r2SCAN+rVV10 run on NaMg4As3 in R-3m finished: calculated band gap = 1.46 eV